Mn2FeGaN (manganese iron gallium nitride) in No. 123 by hybrid DFT (HSE06) -> calculated bandgap 0.00 eV
BaSrAgSb (barium strontium silver antimonide) in No. 216 by hybrid DFT (HSE06) -> calculated bandgap 0.41 eV
Mn-Co-Al compound MnCo3Al2 in No. 123 by SCAN -> calculated bandgap 0.00 eV
BaSnF6 in Fm-3m, -0.8% biaxial strain in the (111) plane by evGW@r2SCAN -> calculated bandgap 11.85 eV